First-principles data

r2SCAN+rVV10 predicts that the reaction Si-O + HCl → Si-Cl + H-O of one molecule with one Si-O bond in porous organosilicate glass (SiCOH) with two methyl groups to three Si (modelled as Si27C18O45H54) (at one 1.61 Å bond picked as typical, with the attacked Si bonded to 4 O, and the leaving O to 2 Si at an angle of 149° to the bond) (remark: this method missed its lab check on reaction energies; the glass is a bond-switching model) has a ΔGr (T = 25 °C, pi = 1 bar for every gas) of 1.15 eV, a ΔGr (T = 400 °C, pi = 1 bar for every gas) of 1.72 eV and a ΔGr (T = 900 °C, pi = 1 bar for every gas) of 2.44 eV.

r2SCAN+rVV10 predicts that the reaction Si-CH3 + HF → Si-F + CH4 of one molecule with one Si-CH3 bond in hydrogenated amorphous silicon carbonitride (a-SiCN:H, 39 at.% H, Si36N22C28H54 cell) (one site picked for a low-lying TS, d(Si–C) = 1.87 Å, attacked Si bound to 2 N + 2 C, leaving C to 3 H + 1 Si, ∠Si–C–X = 110°, 111°, 113°) (remark: this method missed its lab check on reaction energies; the glass is a bond-switching model) has a reaction free energy ΔG (T = 25 °C, p = 1 bar for each gas, byproduct desorbed into the gas) of -1.59 eV, a reaction free energy ΔG (T = 400 °C, p = 1 bar for each gas, byproduct desorbed into the gas) of -1.55 eV and a reaction free energy ΔG (T = 900 °C, p = 1 bar for each gas, byproduct desorbed into the gas) of -1.45 eV.